Computed values

According to r2SCAN, hexagonal Ti6Si2S (space group P-62m, No. 189) has a reflectance trough wavelength of 510 nm and a reflectance at the dip of 45 %.